Simulation summary

r2SCAN gives SmPaO4 in I4_1/amd, tetragonal (spin-paired calculation) a compression modulus of 208 GPa.
r²SCAN+rVV10 gives Ca2Si5N8 in Cc, monoclinic a compression modulus of 177 GPa.
r2SCAN gives YAl in Pm-3m a compression modulus of 66 GPa.
PBEsol predicts that La3Ni2Ge2 in Immm, orthorhombic has a compression modulus of 72 GPa.
r²SCAN+U gives MgV4O8 in Imm2, orthorhombic a compression modulus of 132 GPa.
r2SCAN gives Fe3Al8 in C2/c, monoclinic a compression modulus of 114 GPa.
r²SCAN+rVV10 gives Cs4InI5 in P4 a compression modulus of 13 GPa.
r2SCAN gives Na5IO6 in C2/m, monoclinic a compression modulus of 58 GPa.